Simulation summary

MACE-MPA-0+D3(BJ) (machine-learned potential) run on Ti₃Pb₂CaO₉ (P4mm) finished: C44 = 25.72 GPa
PBEsol+D3 run on PbCa₃F₈ (Pm3̄m) finished: C44 = 34.38 GPa, Poisson's ratio (Voigt–Reuss–Hill average) = 0.314, vL (polycrystal) = 5.540 km s⁻¹, polycrystalline shear wave velocity = 2.883 km s⁻¹, Debye temperature from elastic constants = 397.9 K
PET-OMat-S (machine-learned potential) run on ZrNaS₂ (R3m) finished: C44 = 21.74 GPa, Poisson's ratio (Voigt–Reuss–Hill average) = 0.279, vL (polycrystal) = 5.190 km s⁻¹, polycrystalline shear wave velocity = 2.872 km s⁻¹, Debye temperature from elastic constants = 349.3 K
SevenNet-0+D3(BJ) (machine-learned potential) run on Bi5AsSe3Te3 (P3m1) finished: C44 = 12.69 GPa